formula  system  functional  remark  result
clean Si0.25Ge0.75(001) with the 2×1 reconstruction  band of the bend of SiH bonded to two Ge and Si (2 modes per cell) at the reacting site after the step SiH2Cl2(g) → SiHCl2* + H* (at the two atoms of one dimer (bare Si and bare Si)), supercell cross-section 2.5 nm²  r2SCAN+rVV10  not checked against measurements; the product may have lower forms  absolute IR intensity A per cell (E-field perpendicular to the surface) 0.7 km/mol
elementary step CH2CNH* → CH2CN* + H* at the Hf/N-terminated (100) surface of HfN  -  r2SCAN+rVV10//rev-vdW-DF2  not checked against measurements  reaction energy for separately adsorbed reactants and products -0.55 eV